Simulation summary

Ni1 Pd2 Sc4 Zn1 [No. 166], cadmium incorporated on the zinc sublattice, 1 of 4 replaced / DFT-LDA (remark: doubtful: it includes the strain energy of another functional's geometry) / substitution energy 0.27 eV
La1 Mg9 Y2 [No. 166], strontium incorporated on the lanthanum sublattice, 1 of 4 replaced / PET-MAD-S 1.6 (machine-learned potential) / substitution energy 0.20 eV
rhombohedral Ba2BiTaO6, strontium incorporated on the barium sublattice, 1 of 8 replaced / HSE06 hybrid DFT (remark: doubtful: it includes the strain energy of another functional's geometry) / substitution energy 0.10 eV
Hf1 Si1 W1 [No. 62], aluminum incorporated on the tungsten sublattice, 1 of 8 replaced / DFT (PBEsol) / substitution energy 0.52 eV
Ba2V5O9 [P4/mmm], N substituting for O (site 4 of 4), 1 in 18 / r2SCAN meta-GGA / substitution energy 3.05 eV
Cu2 Hg1 S4 Sn1 [No. 121], arsenic incorporated on the tin sublattice, 1 of 4 replaced / r2SCAN meta-GGA / substitution energy 1.70 eV
Sn2Te3 [R-3m], P substituting for Te (3-fold site), 1 in 21 / MS-B86bl (remark: doubtful: it includes the strain energy of another functional's geometry) / substitution energy 0.92 eV
cubic perovskite SrSiO3, germanium incorporated on the silicon sublattice, 1 of 8 replaced / rev-vdW-DF2 (remark: doubtful: it includes the strain energy of another functional's geometry) / substitution energy 3.14 eV
Ge1 La3 Se2 [No. 12], antimony incorporated on the germanium sublattice, 1 of 5 replaced / DFT (PBEsol) / substitution energy -0.58 eV
monoclinic Ba2TiO4, lutetium incorporated on the barium sublattice (8-fold site), 1 of 8 replaced / DFT (PBEsol) / substitution energy 0.52 eV
Co5 Ni3 Si4 [No. 6], germanium incorporated on the silicon sublattice (site 4 of 4), 1 of 8 replaced / r²SCAN+rVV10 (remark: doubtful: it includes the strain energy of another functional's geometry) / substitution energy 0.99 eV
Mg3 Pd4 Y1 [No. 123], scandium incorporated on the yttrium sublattice, 1 of 4 replaced / r2SCAN meta-GGA / substitution energy -0.20 eV
Pt1 Ti2 [No. 139], silver incorporated on the platinum sublattice, 1 of 9 replaced / DFT (PBEsol) / substitution energy 2.06 eV
Y2SnN [P63/mmc], O substituting for N, 1 in 8 / MS0 (remark: doubtful: it includes the strain energy of another functional's geometry) / substitution energy -2.29 eV
Al1 As4 In7 P4 [No. 8], selenium incorporated on the phosphorus sublattice (site 2 of 4), 1 of 12 replaced / DFT (PBEsol) (remark: doubtful) / substitution energy -0.03 eV
hexagonal ZrO, magnesium incorporated on the zirconium sublattice (6-fold site), 1 of 18 replaced / MACE-MPA-0 (machine-learned potential) / substitution energy -0.79 eV